With PBE, we obtain for Al₂GaO₆Y (R32) a heat of formation of -2.7 eV atom⁻¹.

With LAK, we obtain for SnGe2SiO8 (C2) (remark: doubtful: it includes the strain energy of another functional's geometry) a heat of formation of -2.1 eV atom⁻¹.

With r2SCAN, we obtain for CdZn2O3 (Cm) (remark: doubtful: it includes the strain energy of another functional's geometry) a heat of formation of -1.4 eV atom⁻¹.

With PET-OMat-S (machine-learned potential), we obtain for Mo₂Ta₂W₃ (Fmm2) a heat of formation of -0.1 eV atom⁻¹.